rev-vdW-DF2 predicts that ethylcyclopentadienyl adsorbates on rhodium (211) (simulation cell of 1.78 nm² in the surface plane) (remark: at best metastable in rev-vdW-DF2; a forced packing, past saturation) has a work function at a coverage of 4.5 per nm² of 4.03 eV and an average Bader charge per adsorbate at a coverage of 4.5 nm⁻² of -0.24 e.